First-principles data

gaseous Ti(NEtMe), name: (ethylmethylamido)titanium
functional: ωB97M-V//ωB97X-D3(BJ)
remark: a ground state's spin is unsure
Ti 4s share of the orbital emptied by vertical ionization: 81 %
Ti 3d share of the orbital emptied by vertical ionization: 10 %
share of the orbital emptied by vertical ionization that lies outside the free atoms' occupied shells: 8 %
root-mean-square radius of the orbital emptied by vertical ionization: 2.0 Å

gaseous TiCp, name: (cyclopentadienyl)titanium
functional: ωB97M-V//ωB97X-D3(BJ)
remark: a ground state's spin is unsure
Ti 4s share of the orbital emptied by vertical ionization: 83 %
share of the orbital emptied by vertical ionization that lies outside the free atoms' occupied shells: 10 %
root-mean-square radius of the orbital emptied by vertical ionization: 2.0 Å